DFT results

Crystal; Case; Method; Remark; Result
bare GaN(10-10); "reaction Ga(CH3)3(g) → Ga(CH3)2* + CH3* (dissociative adsorption; Ga(CH3)2 goes to the N atom and CH3 to the B atom) at two bonded surface atoms (bare B and bare N), cell cross-section 1.32 nm² parallel to the surface"; r2SCAN+rVV10; -; "transition-state interatomic distance of the Ga–N bond made in the reaction 2.02 Å; transition-state interatomic distance of the C–B bond made in the reaction 2.14 Å; d(Ga–C) at the TS (bond cleaved) 2.12 Å; lower limit of the transition-state imaginary frequency 295 cm⁻¹"
bare AlN(10-10); "reaction Ga(CH3)3(g) → Ga(CH3)2* + CH3* (dissociative adsorption; Ga(CH3)2 goes to the N atom and CH3 to the Al atom) at two top atoms that face each other across a trough (bare Al and bare N), cell cross-section 1.23 nm² parallel to the surface"; r2SCAN+rVV10; "the saddle covers only a later part of the step; the saddle may be that of another motion"; "transition-state interatomic distance of the Ga–N bond made in the reaction 1.92 Å; transition-state interatomic distance of the C–Al bond made in the reaction 2.01 Å; d(Ga–C) at the TS (bond cleaved) 2.78 Å; lower limit of the transition-state imaginary frequency 56 cm⁻¹"